First-principles data

crystal	space group	method	result
ScZrAl₂	Amm2, no. 38	r2SCAN meta-GGA	mean atomic volume 19.8 A^3/atom
YScZn6	P4/mmm	r2SCAN meta-GGA	Y 4d partial density of states at the Fermi level per eV per Y atom 0.58; Sc 3d partial density of states at the Fermi level per eV per Sc atom 0.68; Zn 3d partial density of states at the Fermi level per eV per Zn atom 0.008
Ca₉Sb₃N₂	P-3m1, no. 164	r2SCAN+rVV10	zz component of the N electric-field-gradient tensor in its principal axis system 0.04 ×10²¹ V/m²; EFG asymmetry parameter η at the N site 0.00; absolute value of eQV_zz/h at the nitrogen nucleus 0.020 MHz; frequency of the uppermost N NQR line 0.015 MHz
CsLuMo₂O₈	P-3m1, no. 164	r2SCAN meta-GGA	energy spacing of the two uppermost valence bands 0.00 eV
CePuO5	C2/c	r2SCAN+U	magnetization M 0.29 μ_B/atom
Fr₂TlYI₆	Fm-3m, no. 225	r2SCAN with spin–orbit coupling	spin-orbit-induced spin splitting in the valence band 0.00 meV; linear-in-k valence-band spin-splitting parameter 0.00 eV Å; conduction band spin-splitting energy 0.00 meV; coefficient α of the linear-in-k spin splitting in the conduction band 0.00 eV Å
Y₂MgPd₂	P4/mbm, no. 127	r2SCAN meta-GGA	reflectance dip wavelength 460 nm; R at the reflectance dip 46 %
BiCu2O3	P21/c	r2SCAN meta-GGA	total spin moment M_spin with spin–orbit coupling (SOC) 0.99 μB per formula unit
TmNiC₂	Amm2, no. 38	r2SCAN meta-GGA	Tm 5d PDOS per atom integrated over occupied states 2.0; centroid of the occupied Tm 5d PDOS (EF = 0) -4.45 eV; Ni 3d PDOS per atom integrated over occupied states 8.7; centroid of the occupied Ni 3d PDOS (EF = 0) -3.03 eV; C 2p PDOS per atom integrated over occupied states 3.3; centroid of the occupied C 2p PDOS (EF = 0) -5.81 eV
Zr₆BBi₂	P-62m, no. 189	r2SCAN meta-GGA	Im ε_inter at ħω = 0.5 eV 32; Im ε_inter at ħω = 0.75 eV 41; Im ε_inter at ħω = 1 eV 35; Im ε_inter at ħω = 1.25 eV 32; Im ε_inter at ħω = 1.5 eV 31; Im ε_inter at ħω = 2 eV 21
Sr₂La₂MgTi₃O₁₂	P1, no. 1	r2SCAN meta-GGA	O 2p PDOS per atom integrated over occupied states 5.0; centroid of the occupied O 2p PDOS (E_VBM = 0) -2.02 eV
Yb₃O₄Br	Cmcm, no. 63	r2SCAN meta-GGA	hole effective mass along [100] 2.8 m_0; effective mass of holes in the c direction 4.2 m_0; effective mass of holes in the b direction 9.1 m_0
technetium tribromide (TcBr₃)	Pmmn, no. 59	r2SCAN with spin–orbit coupling	magnetic anisotropy constant K 0.11 MJ/m³; magnetic anisotropy ΔE 0.077 meV per magnetic atom
CuAuGa	I4mm	r2SCAN meta-GGA	Cu 3d partial density of states at the Fermi level per eV per Cu atom 0.095; Au 5d partial density of states at the Fermi level per eV per Au atom 0.065; Ga 4s partial density of states at the Fermi level per eV per Ga atom 0.12; Ga 4p partial density of states at the Fermi level per eV per Ga atom 0.30
C₁₂H₁₈MoS₆	P-1, no. 2	r2SCAN meta-GGA	Eg (r2SCAN, no SOC) 1.16 eV
La₂ScMg₃	P4/mmm, no. 123	r2SCAN meta-GGA	magnetization M 0.00 μ_B/atom